amorphous In-Ga-Zn-O (In:Ga:Zn = 1:3:6), Zn atom (bonded to 4 O; 2.86 Å from the defect) at an O vacancy (charge +2; the missing O was bonded to 1 In and 3 Zn; nearest metals Zn at 2.0 Å, Zn at 2.0 Å, In at 2.4 Å, Zn at 2.5 Å and Zn at 2.9 Å) | HSE06 on r²SCAN geometries (remark: such values missed their lab check; a learned potential made the glass) | quadrupole coupling C_Q of ⁶⁷Zn -32.6 MHz
α-cristobalite SiO2(101) with OSiMe3 and OH coverages of 2.4 and 2.4 nm⁻², surface C atom (bonded to 3 H, and to B of the adsorbate; 0.5 Å below the adsorbate-free surface's top heavy atom) beside reacted BH3 (turned into CH6B (with CH3 from the slab, on Si)), coverage 0.61 per nm² | PBEsol ΔSCF on r²SCAN+rVV10 geometries (remark: its lab check passed, but had no case like this; one of several forms of this termination; other products may be lower) | core-level C 1s binding energy (from the vacuum level of the adsorbate-free surface, calibrated to one measured line) 288.93 eV
amorphous Ga-Zn oxide (Ga:Zn = 1:2), O atom (bonded to 4 Zn at 1.87 to 2.32 Å), defect-free, quenched sample 6 | r2SCAN (remark: such values missed their lab check; a learned potential made the glass) | quadrupole coupling C_Q of ¹⁷O 3.86 MHz | field-gradient asymmetry η 0.39
amorphous In-Zn-O with In:Zn = 1:1, O atom (bonded to 2 In and 2 Zn; 2.59 Å from the defect) at interstitial H (charge -1; as H on metal; nearest metals Zn at 1.7 Å, Zn at 1.7 Å, Zn at 2.1 Å, In at 3.4 Å and Zn at 3.5 Å) | LAK on r²SCAN geometries (remark: such values missed their lab check; a learned potential made the glass; usually not the lowest form at this charge; includes a lasting rearrangement of the glass) | quadrupole coupling C_Q of ¹⁷O -3.21 MHz